A pair made of a Sn substitutional on Hf and a La substitutional on Hf in monoclinic hafnia (in its lowest form at each charge) was studied in HSE06 hybrid DFT (remark: the pair may not be bound; its two charges lie on unlike sites or axes; not checked against measurements), where its defect level E(-1/-3) − E_v, hydrostatic strain with ΔV/V₀ = -1.5% equals 4.890 eV, its defect level E(-1/-3) − E_v, hydrostatic strain with ΔV/V₀ = +1.5% equals 4.548 eV, its ε(-1/-3) − E_VBM at -2% biaxial (001) strain equals 4.914 eV, its ε(-1/-3) − E_VBM at +2% biaxial (001) strain equals 4.480 eV, its defect level E(-1/-3) − E_v, uniaxially stressed along [100] to -1% strain equals 4.794 eV and its defect level E(-1/-3) − E_v, uniaxially stressed along [100] to +1% strain equals 4.632 eV.